Calculated properties

* gas-phase oxidative addition Rh(C2H4)Cp + HBr → RhH(C2H4)CpBr: collision theory for hard spheres 5 Å across (remark: not checked against measurements; no saddle was found, and the real rate may be far lower; may be far slower at low pressure) upper limit to log₁₀ k at 100 °C (high-pressure limit, k in cm³ molecule⁻¹ s⁻¹) -9.5, upper limit to log₁₀ k at 200 °C (high-pressure limit, k in cm³ molecule⁻¹ s⁻¹) -9.5, upper limit to log₁₀ k at 300 °C (high-pressure limit, k in cm³ molecule⁻¹ s⁻¹) -9.4, upper limit to log₁₀ k at 400 °C (high-pressure limit, k in cm³ molecule⁻¹ s⁻¹) -9.4
* gas-phase conversion of NiCl₂ to Ni(CH₃S)Cl via protonolysis by CH₃SH with release of HCl: collision-limit rate theory on CCSD(T)//ωB97X-D3(BJ) (remark: the same calculation in ωB97M-V missed its lab check on rates; no saddle was found, and the real rate may be far lower; a large T1 diagnostic) upper limit to log₁₀ k at 100 °C (high-pressure limit, k in cm³ molecule⁻¹ s⁻¹) -14.0, upper limit to log₁₀ k at 200 °C (high-pressure limit, k in cm³ molecule⁻¹ s⁻¹) -12.9, upper limit to log₁₀ k at 300 °C (high-pressure limit, k in cm³ molecule⁻¹ s⁻¹) -12.2, upper limit to log₁₀ k at 400 °C (high-pressure limit, k in cm³ molecule⁻¹ s⁻¹) -11.7
* gas-phase conversion of In(CH₃O)F₂ to In(CH₃O)₂F via protonolysis by CH₃OH with release of HF: collision-limit rate theory on r2SCAN-D4//ωB97X-D3(BJ) (remark: the same calculation in ωB97M-V missed its lab check on rates; no saddle was found, and the real rate may be far lower) upper limit to log₁₀ k at 100 °C (high-pressure limit, k in cm³ molecule⁻¹ s⁻¹) -14.5, upper limit to log₁₀ k at 200 °C (high-pressure limit, k in cm³ molecule⁻¹ s⁻¹) -13.7, upper limit to log₁₀ k at 300 °C (high-pressure limit, k in cm³ molecule⁻¹ s⁻¹) -13.2, upper limit to log₁₀ k at 400 °C (high-pressure limit, k in cm³ molecule⁻¹ s⁻¹) -12.8
* protolysis reaction RhCl(PF₃)₂(g) + HN(CH₃)₂(g) → Rh(N(CH₃)₂)(PF₃)₂(g) + HCl(g): collision-limit rate theory on r2SCAN-D4//ωB97X-D3(BJ) (remark: the same calculation in ωB97M-V missed its lab check on rates; no saddle was found, and the real rate may be far lower; the pair may be trapped as a complex) upper limit to log₁₀ k at 100 °C (high-pressure limit, k in cm³ molecule⁻¹ s⁻¹) -18.1, upper limit to log₁₀ k at 200 °C (high-pressure limit, k in cm³ molecule⁻¹ s⁻¹) -16.5, upper limit to log₁₀ k at 300 °C (high-pressure limit, k in cm³ molecule⁻¹ s⁻¹) -15.5, upper limit to log₁₀ k at 400 °C (high-pressure limit, k in cm³ molecule⁻¹ s⁻¹) -14.8
* gas-phase conversion of RhH₂Cl to RhH₃ via protonolysis by H₂ with release of HCl: collision-limit rate theory on PW6B95-D3(BJ)//ωB97X-D3(BJ) (remark: the same calculation in ωB97M-V missed its lab check on rates; no saddle was found, and the real rate may be far lower) upper limit to log₁₀ k at 100 °C (high-pressure limit, k in cm³ molecule⁻¹ s⁻¹) -13.0, upper limit to log₁₀ k at 200 °C (high-pressure limit, k in cm³ molecule⁻¹ s⁻¹) -12.1, upper limit to log₁₀ k at 300 °C (high-pressure limit, k in cm³ molecule⁻¹ s⁻¹) -11.5, upper limit to log₁₀ k at 400 °C (high-pressure limit, k in cm³ molecule⁻¹ s⁻¹) -11.1
* ligand redistribution TaHF₄(g) + AlH₃(g) → TaH₂F₃(g) + AlH₂F(g): collision-limit rate theory on CCSD(T)//ωB97X-D3(BJ) (remark: not checked against measurements; no saddle was found, and the real rate may be far lower; the pair may be trapped as a complex) upper limit to log₁₀ k at 100 °C (high-pressure limit, k in cm³ molecule⁻¹ s⁻¹) -9.4, upper limit to log₁₀ k at 200 °C (high-pressure limit, k in cm³ molecule⁻¹ s⁻¹) -9.4, upper limit to log₁₀ k at 300 °C (high-pressure limit, k in cm³ molecule⁻¹ s⁻¹) -9.3, upper limit to log₁₀ k at 400 °C (high-pressure limit, k in cm³ molecule⁻¹ s⁻¹) -9.3
* ligand redistribution TiH₂F₂(g) + BH₃(g) → TiH₃F(g) + BH₂F(g): collision-limit rate theory on ωB97M-V//ωB97X-D3(BJ) (remark: not checked against measurements; no saddle was found, and the real rate may be far lower; the pair may be trapped as a complex) upper limit to log₁₀ k at 100 °C (high-pressure limit, k in cm³ molecule⁻¹ s⁻¹) -20.1, upper limit to log₁₀ k at 200 °C (high-pressure limit, k in cm³ molecule⁻¹ s⁻¹) -17.7, upper limit to log₁₀ k at 300 °C (high-pressure limit, k in cm³ molecule⁻¹ s⁻¹) -16.1, upper limit to log₁₀ k at 400 °C (high-pressure limit, k in cm³ molecule⁻¹ s⁻¹) -15.0
* ligand redistribution InHCl₂(g) + BH₃(g) → InH₂Cl(g) + BH₂Cl(g): collision-limit rate theory on CCSD(T)//ωB97X-D3(BJ) (remark: not checked against measurements; no saddle was found, and the real rate may be far lower) upper limit to log₁₀ k at 100 °C (high-pressure limit, k in cm³ molecule⁻¹ s⁻¹) -10.6, upper limit to log₁₀ k at 200 °C (high-pressure limit, k in cm³ molecule⁻¹ s⁻¹) -10.2, upper limit to log₁₀ k at 300 °C (high-pressure limit, k in cm³ molecule⁻¹ s⁻¹) -10.0, upper limit to log₁₀ k at 400 °C (high-pressure limit, k in cm³ molecule⁻¹ s⁻¹) -9.8
* ligand redistribution Sc(CH₃)Br₂(g) + Al(CH₃)₃(g) → Sc(CH₃)₂Br(g) + Al(CH₃)₂Br(g): collision-limit rate theory on ωB97M-V//ωB97X-D3(BJ) (remark: not checked against measurements; no saddle was found, and the real rate may be far lower; the pair may be trapped as a complex) upper limit to log₁₀ k at 100 °C (high-pressure limit, k in cm³ molecule⁻¹ s⁻¹) -16.4, upper limit to log₁₀ k at 200 °C (high-pressure limit, k in cm³ molecule⁻¹ s⁻¹) -14.7, upper limit to log₁₀ k at 300 °C (high-pressure limit, k in cm³ molecule⁻¹ s⁻¹) -13.5, upper limit to log₁₀ k at 400 °C (high-pressure limit, k in cm³ molecule⁻¹ s⁻¹) -12.7
* gas-phase protolysis Rh(acac)(cod) + HN(CH3)2 → Rh(N(CH3)2)(cod) + Hacac, Hacac: acetylacetone (enol), acac: acetylacetonate, cod: 1,5-cyclooctadiene: collision-limit rate theory on ωB97M-V//ωB97X-D3(BJ) (remark: this method missed its lab check on rates; no saddle was found, and the real rate may be far lower) upper limit to log₁₀ k at 100 °C (high-pressure limit, k in cm³ molecule⁻¹ s⁻¹) -30.8, upper limit to log₁₀ k at 200 °C (high-pressure limit, k in cm³ molecule⁻¹ s⁻¹) -26.0, upper limit to log₁₀ k at 300 °C (high-pressure limit, k in cm³ molecule⁻¹ s⁻¹) -22.8, upper limit to log₁₀ k at 400 °C (high-pressure limit, k in cm³ molecule⁻¹ s⁻¹) -20.6
* oxidative addition reaction RhH(CO)₃ + GeH₄ → RhH₂(GeH₃)(CO)₃ in the gas phase: collision-limit rate theory on ωB97M-V//ωB97X-D3(BJ) (remark: this method missed its lab check on rates; no saddle was found, and the real rate may be far lower; may be far slower at low pressure) upper limit to log₁₀ k at 100 °C (high-pressure limit, k in cm³ molecule⁻¹ s⁻¹) -9.5, upper limit to log₁₀ k at 200 °C (high-pressure limit, k in cm³ molecule⁻¹ s⁻¹) -9.5, upper limit to log₁₀ k at 300 °C (high-pressure limit, k in cm³ molecule⁻¹ s⁻¹) -9.5, upper limit to log₁₀ k at 400 °C (high-pressure limit, k in cm³ molecule⁻¹ s⁻¹) -9.5